Li4CuNCl2 in Immm by PBEsol (remark: doubtful) -> static dielectric constant 9.4
Ca₃PbS₄ in P4/mmm, P = 4 GPa by PBEsol (remark: doubtful) -> static dielectric constant 18.8
GaNbO4 in P2/c by PBEsol -> static dielectric constant 26.4
K₂CaPbO₄ in P2/m by r2SCAN -> static dielectric constant 12.1